Computed values

Within transition-state theory on r²SCAN+rVV10, the reaction [C4H9O3P]H* + Ru(EtCp)(dmpd) → [C4H9O3P]Ru(EtCp)* + Hdmpd (Ru(EtCp)(dmpd) = (2,4-dimethylpentadienyl)(ethylcyclopentadienyl)ruthenium) at a full inhibitor layer of butylphosphonic acid (bound by BuPO3H2 + OH* → PC4H10O3* + H2O; 0.7 per nm²) on methylated a-SiO₂ representing SiOCH, with surface densities of 2.8 nm⁻² for Si-CH₃ and 1.4 nm⁻² for OH (1.45 nm² surface unit cell, gas-phase pressure of 10 Pa) (remark: not checked against measurements; from a constrained structure, not a true saddle; one patch of a glass that a learned potential made; the slab may have a lower form; the top may be a constrained point on the way into the layer; with estimated vibrations) is found to have a log₁₀ of the net reaction rate per surface site (s⁻¹) at 150 °C, side reactions ignored of -11.7, a log₁₀ of the net reaction rate per surface site (s⁻¹) at 250 °C, side reactions ignored of -9.7 and a log₁₀ of the net reaction rate per surface site (s⁻¹) at 350 °C, side reactions ignored of -8.4. Within transition-state theory on r²SCAN+rVV10, the reaction [C2H2N3]* + HfCl4 → Cl* + [C2H2N3]HfCl3 at a full inhibitor layer of 1,2,4-triazole (bound by triazole + NH2* → C2H2N3* + NH3; 3.4 per nm²), less one molecule per cell, on amorphous Si₃N₄ surface with 4.3 NH₂ nm⁻² and 4.3 NH nm⁻² (1.16 nm² surface unit cell, gas-phase pressure of 10 Pa) (remark: not checked against measurements; from a constrained structure, not a true saddle; its edge-sharing tetrahedra may be unusually reactive; one patch of a glass that a learned potential made; the slab has a lower form; with estimated vibrations) is found to have a log₁₀ of the net reaction rate per surface site (s⁻¹) at 150 °C, side reactions ignored of -14.9, a log₁₀ of the net reaction rate per surface site (s⁻¹) at 250 °C, side reactions ignored of -9.5 and a log₁₀ of the net reaction rate per surface site (s⁻¹) at 350 °C, side reactions ignored of -5.9.